Calculated properties

compound  space group  case  method  remark  result
Mg4PbP2As2  P4/mmm  -  LDA  doubtful: the average over energy may be far from the value at the Fermi level itself, and can even change the other way  density of states within about 0.2 eV of the Fermi level 0.613 states/eV per atom
Ti3Pd5  P4/mmm  -  MS2  -  density of states within about 0.2 eV of the Fermi level 0.625 states/eV per atom
Cs2LiMnCl6  Fm-3m  -  r2SCAN  -  density of states within about 0.2 eV of the Fermi level 0.344 states/eV per atom; spin polarisation near the Fermi level 100 %; largest spin moment on one atom 3.917 μB
rocksalt CdSe  -  uniaxial strain ε = +0.75% along [001]  r2SCAN  -  density of states within about 0.2 eV of the Fermi level 0.172 states/eV per atom; mean Fermi velocity 3.115 10⁵ m/s; energy relative to the unstrained cell 0.293 meV/atom; uniaxial stress, positive in tension 0.683 GPa
TiIrCuIn  F-43m  +1.6% (111) biaxial strain  optB88-vdW  -  density of states within about 0.2 eV of the Fermi level 0.865 states/eV per atom; mean Fermi velocity 2.832 10⁵ m/s; energy relative to the unstrained cell 5.633 meV/atom; mean in-plane stress, positive in tension 3.612 GPa
CoAu5  C2/m  -  r2SCAN  -  density of states within about 0.2 eV of the Fermi level 0.415 states/eV per atom; spin polarisation near the Fermi level -35.59 %; largest spin moment on one atom 2.164 μB
Ba2CaTaO6  C2/m  -1% (001) biaxial strain  PBEsol  -  density of states within about 0.2 eV of the Fermi level 0.958 states/eV per atom; energy relative to the unstrained cell 1.647 meV/atom; mean in-plane stress, positive in tension -1.669 GPa
Pt6Cu2Zn  Fmmm  at the lattice parameters of Au6Cu2Zn  r²SCAN+rVV10  -  density of states within about 0.2 eV of the Fermi level 0.970 states/eV per atom
Pd2Pb  P6_3/mmc  +2% (0001) biaxial strain  WC  doubtful: the average over energy may be far from the value at the Fermi level itself, and can even change the other way  density of states within about 0.2 eV of the Fermi level 0.538 states/eV per atom
Mo4AlGeC2  P-6m2  +1.2% (10-10) biaxial strain  r2SCAN  -  density of states within about 0.2 eV of the Fermi level 0.551 states/eV per atom; energy relative to the unstrained cell 4.583 meV/atom; mean in-plane stress, positive in tension 4.494 GPa
MnFe6Pt  Pmm2  on the lattice of MnFe6Ni  BEEF-vdW  -  density of states within about 0.2 eV of the Fermi level 0.898 states/eV per atom; spin polarisation near the Fermi level 15.99 %; largest spin moment on one atom 2.744 μB
Nd2Ir3RhGe4  P-4m2  5 GPa  PBEsol  -  density of states within about 0.2 eV of the Fermi level 0.527 states/eV per atom
Ir3Al  I4/mcm  +2% (001) biaxial strain  PBEsol  -  density of states within about 0.2 eV of the Fermi level 0.828 states/eV per atom; energy relative to the unstrained cell 13.34 meV/atom; mean in-plane stress, positive in tension 7.230 GPa
Cr3Fe  Pm-3n  -  LDA (VWN)  doubtful  density of states within about 0.2 eV of the Fermi level 1.631 states/eV per atom
Mg4CeNdSi4  I4/mmm  -  MS-PBEl  -  density of states within about 0.2 eV of the Fermi level 0.706 states/eV per atom; spin polarisation near the Fermi level 58.44 %; largest spin moment on one atom 2.851 μB
PtPdIn4  P4/mmm  at the lattice parameters of PtPdSn4  TM  -  density of states within about 0.2 eV of the Fermi level 0.413 states/eV per atom
InBi  P-6m2  uniaxial strain ε = -2% along [0001]  HSE06  doubtful: the k-mesh, or the interpolation on it, may be too coarse  density of states within about 0.2 eV of the Fermi level 0.457 states/eV per atom
HfFe4Pt  F-43m  tetrahedral spin order  PBEsol  -  density of states within about 0.2 eV of the Fermi level 1.628 states/eV per atom; largest spin moment on one atom 1.566 μB; energy relative to the parallel start 186.1 meV per Fe atom
NiRhAl2  Fm-3m  -  GAM  -  density of states within about 0.2 eV of the Fermi level 0.628 states/eV per atom; mean Fermi velocity 4.712 10⁵ m/s; shear modulus (Hill average) 66.04 GPa; Young's modulus (Hill average) 175.0 GPa; elastic constant C11 199.0 GPa; elastic constant C12 150.6 GPa
HfTa2Ge2  P4/mbm  uniaxial strain ε = +1% along [110]  r²SCAN+SOC  -  density of states within about 0.2 eV of the Fermi level 0.230 states/eV per atom
TiNb5B3  R3  at the lattice parameters of TiNb5C3  HSE06  -  density of states within about 0.2 eV of the Fermi level 0.421 states/eV per atom
Sc3BiTe2  Immm  -  PBEsol  -  density of states within about 0.2 eV of the Fermi level 0.618 states/eV per atom
YWP3  Cmcm  -  SCAN+rVV10  -  density of states within about 0.2 eV of the Fermi level 0.233 states/eV per atom
RbPrSe2  R-3m  1.5 GPa  mBEEF  doubtful  density of states within about 0.2 eV of the Fermi level 0.792 states/eV per atom